At the LAK on r2SCAN geometries level, an O atom (bonded to 1 In and 2 Ga; 3.44 Å from the defect) at an O vacancy holding one H (charge +1; as H on metal; the missing O was bonded to 1 Ga and 3 Zn; nearest metals Ga at 1.8 Å, Zn at 2.1 Å, Zn at 2.3 Å, Zn at 2.8 Å and Zn at 2.9 Å) in a-InGaZnO4 (cooling rate 270 K/ps) (remark: such values missed their lab check; a learned potential made the glass) shows a ¹⁷O NMR quadrupolar coupling parameter C_Q of 4.22 MHz.